Within HSE06, Ga substituting for Ge (site 1 of 3) in Ba2MgAu3Ge4 in P-4m2 (1 in 16) is found to have a density of states within about 0.4 eV of the Fermi energy of 0.320 states/eV per atom.

Within r2SCAN, tetragonal Ag1 Au1 Zr2 in P4mm is found to have a density of states within about 0.2 eV of the Fermi energy of 0.521 states/eV per atom and an average electron speed at the Fermi level of 4.963 10⁵ m/s.

Within HSE06, the (010) monoclinic Hf1 Mg1 O6 Y2 surface in P2_1/c (thickness t = 8.5 Å) is found to have an average nearest-neighbour interatomic distance of 2.058 angstrom, a separation of the film's two opposite outermost atomic planes of 7.354 angstrom and a shortest interatomic contact of 1.936 angstrom.

Within PBEsol, the point defect Zn_Au in orthorhombic Au1 Pt3 in Cmmm (on 1 of 8 sublattice sites) is found to have an energy of substitution of -1.66 eV.